DFT results

Formula & Symmetry & System & Theory & Remark & Result \\
\hline
cubic CoSi & P213 & free-standing 1.1 nm thick (100) film, film of 20 atomic layers, two mixed Co/Si surfaces cut 0.87 Å above the underlying Co/Si layer, top surface covered with an ordered oxygen adlayer of 5.2 atoms nm⁻² & PBEsol on rescaled r2SCAN geometries & - & N(E_F) per atom of the conductor 0.652 states/(eV atom) \\
cubic Cu & Fm-3m & randomly placed Cl atoms on Cu sites, 2.9 defects per 100 lattice sites & LDA on PBEsol geometries & - & Fermi-level DOS per atom 0.29 states/(eV atom) \\
tetragonal W2N & I41/amd & randomly placed H atoms on N sites, 9% of N sites, equivalent to 3.1 per 100 total lattice sites & LDA on PBEsol geometries & - & Fermi-level DOS per atom 0.50 states/(eV atom) \\
ZrN & Fm-3m & randomly placed Cl atoms on N sites, 2.9 per 100 lattice sites, or 6% of the N sites & DFT (PBEsol) & - & Fermi-level DOS per atom 0.34 states/(eV atom) \\
cubic Al2Lu & Fd-3m & randomly placed Al vacancies, 9% of Al sites, equivalent to 5.9 per 100 total lattice sites & r2SCAN on PBEsol geometries & - & Fermi-level DOS per atom 0.60 states/(eV atom) \\
tetragonal MoSi2 & I4/mmm & randomly placed Mo atoms on Si sites, 5% of Si sites, equivalent to 3.2 per 100 total lattice sites & LDA on PBEsol geometries & run without spin, though such a defect may be magnetic & Fermi-level DOS per atom 0.24 states/(eV atom) \\
tetragonal Ru2Al3 & I4/mmm & randomly placed Ru vacancies, 30% of Ru sites, equivalent to 12.0 per 100 total lattice sites & LDA on PBEsol geometries & - & Fermi-level DOS per atom 0.35 states/(eV atom) \\
trigonal Pd2Al3 & P-3m1 & randomly placed Pd vacancies, 15% of Pd sites, equivalent to 6.0 per 100 total lattice sites & DFT (PBEsol) & - & Fermi-level DOS per atom 0.28 states/(eV atom) \\
hexagonal Co & P63/mmc & free-standing 0.46 nm diameter [2-1-10] nanowire, 4 atoms per unit cell & r2SCAN on rescaled PBEsol geometries & - & Fermi-level DOS per atom 0.971 states/(eV atom) \\
TiC & Fm-3m & randomly placed O atoms on C sites, 2.9 per 100 lattice sites, or 6% of the C sites & r2SCAN on PBEsol geometries & - & Fermi-level DOS per atom 0.16 states/(eV atom) \\
CoSi2 & Fm-3m & free-standing 1.84 nm thick (111) film, 18 atomic layers, both faces Si-terminated and cut 0.77 Å above the next Co layer, with 8.2 F atoms/nm² adsorbed in an ordered layer on the top face & PBEsol on rescaled r2SCAN geometries & partly reconstructed from the ideal cut & N(E_F) per atom of the conductor 0.405 states/(eV atom) \\
Ag & Fm-3m & free-standing 1.85 nm thick (100) film, 9 atomic layers & PBEsol on rescaled r2SCAN geometries & - & Fermi-level DOS per atom 0.263 states/(eV atom) \\